Calculated properties

According to r2SCAN+rVV10, KNaPt(CN)₄·3H₂O in Cc has an electric field gradient Vzz at K of -1.84 ×10²¹ V/m², a quadrupole asymmetry parameter for potassium of 0.68, a K quadrupolar coupling magnitude of 2.69 MHz, a highest NQR transition frequency for K of 1.45 MHz, an electric field gradient Vzz at Na of 0.81 ×10²¹ V/m² and a quadrupole asymmetry parameter for sodium of 0.68.
According to r2SCAN+rVV10, RbK3Pt2As2 in Pm has an electric field gradient Vzz at Rb of -4.81 ×10²¹ V/m², a quadrupole asymmetry parameter for rubidium of 0.29, a Rb quadrupolar coupling magnitude of 15.5 MHz and a highest NQR transition frequency for Rb of 7.86 MHz.
At the r2SCAN+rVV10 level, CsCrP₂O₂Se₄S in C2 shows an electric field gradient Vzz at Cs of 6.37 ×10²¹ V/m², a quadrupole asymmetry parameter for cesium of 0.45, a Cs quadrupolar coupling magnitude of 0.528 MHz, a highest NQR transition frequency for Cs of 0.111 MHz, an electric field gradient Vzz at Cr of -3.97 ×10²¹ V/m² and a quadrupole asymmetry parameter for chromium of 0.55.
At the r2SCAN+U level, BaMn2Ti2O7 in Imm2 shows an electric field gradient Vzz at Ba of -5.65 ×10²¹ V/m², a quadrupole asymmetry parameter for barium of 0.56, a Ba quadrupolar coupling magnitude of 32.2 MHz, a highest NQR transition frequency for Ba of 16.9 MHz, an electric field gradient Vzz at Mn of -2.95 ×10²¹ V/m² and a quadrupole asymmetry parameter for manganese of 0.67.
According to r2SCAN meta-GGA, TiTaN in P4/mmm has an electric field gradient Vzz at Ti of 1.78 ×10²¹ V/m², a quadrupole asymmetry parameter for titanium of 0.00, a Ti quadrupolar coupling magnitude of 10.6 MHz, a highest NQR transition frequency for Ti of 2.28 MHz, an electric field gradient Vzz at Ta of -10.3 ×10²¹ V/m² and a quadrupole asymmetry parameter for tantalum of 0.00.
According to r2SCAN meta-GGA, BaIr₃Zn₂ in P6/mmm has an electric field gradient Vzz at Ba of 0.83 ×10²¹ V/m², a quadrupole asymmetry parameter for barium of 0.00, a Ba quadrupolar coupling magnitude of 4.74 MHz, a highest NQR transition frequency for Ba of 2.37 MHz, an electric field gradient Vzz at Zn of -9.59 ×10²¹ V/m² and a quadrupole asymmetry parameter for zinc of 0.00.
According to r2SCAN meta-GGA, ScNiSi₃ in Cmmm has an electric field gradient Vzz at Sc of 0.93 ×10²¹ V/m², a quadrupole asymmetry parameter for scandium of 0.29, a Sc quadrupolar coupling magnitude of 4.92 MHz, a highest NQR transition frequency for Sc of 1.05 MHz, an electric field gradient Vzz at Ni of -1.79 ×10²¹ V/m² and a quadrupole asymmetry parameter for nickel of 0.09.
According to r2SCAN+rVV10, BaScSb in I4/mmm has an electric field gradient Vzz at Ba of -0.13 ×10²¹ V/m², a quadrupole asymmetry parameter for barium of 0.00, a Ba quadrupolar coupling magnitude of 0.732 MHz, a highest NQR transition frequency for Ba of 0.366 MHz, an electric field gradient Vzz at Sc of 2.70 ×10²¹ V/m² and a quadrupole asymmetry parameter for scandium of 0.54.